Simulation summary

* chalcopyrite copper gallium selenide (I4̄2d), at 600 kelvin: DFT-r2SCAN cubic forces at classical thermal displacements percent of harmonic 30, four phonon percent of heat carrying phonons scattering 26, tunnelling percent of conductivity 5
* CsK₂AuO₂ (Pnma), at 300 kelvin: DFT-r2SCAN lattice thermal conductivity (a) 0.89 W/(m K), lattice thermal conductivity (b) 0.83 W/(m K), lattice thermal conductivity (c) 0.85 W/(m K)